- tetragonal TaNi4Al5(110) surface (space group P4/mmm, no. 123), 4.0 Å thick film: PET-OMat-S (machine-learned potential) surface energy 1.67 J/m2
- monoclinic Pd5S2(001) surface (space group C2/c, no. 15), 13.4 Å thick film: r²SCAN surface energy 0.82 J/m2
- tetragonal Rh4Pt5Zn(110) surface (space group P4/mmm, no. 123), 3.9 Å thick film: r²SCAN surface energy 2.21 J/m2
- rhombohedral SnSi3C(11-20) surface (space group R3m, no. 160), 5.5 Å thick film: HSE06 (remark: doubtful: it includes the strain energy of another functional's geometry) surface energy 0.89 J/m2
- rhombohedral La4Zn3Ga(11-20) surface (space group R-3m, no. 166), 5.2 Å thick film: HSE06 (remark: doubtful: it includes the strain energy of another functional's geometry) surface energy 0.87 J/m2
- hexagonal TaB2(11-20) surface, 4.6 Å thick film: PBEsol surface energy 2.95 J/m2
- orthorhombic CaRhBi(100) surface (space group Pnma, no. 62), 10.9 Å thick film: PBEsol surface energy 0.85 J/m2
- CdHgTe2 (space group I-42d), (110) surface, 13.8 Å film: Stillinger-Weber (force field) surface energy 0.51 J/m2
- tetragonal Sc4PS4(110) surface (space group I4/m, no. 87), 17.3 Å thick film: PBEsol surface energy 1.14 J/m2
- hexagonal Mg3PtAl3Ge2(10-10) surface (space group P-62m, no. 189), 5.8 Å thick film: r²SCAN surface energy 1.05 J/m2
- monoclinic ScBi3O6(010) surface (space group P2_1/c, no. 14), 12.3 Å thick film: r²SCAN (remark: doubtful: the cell isn't fully relaxed) surface energy 0.52 J/m2
- Rb2Pd3S4 (space group Fddd), (010) surface, 10.7 Å film: HSE06 (remark: doubtful: it includes the strain energy of another functional's geometry) surface energy 0.90 J/m2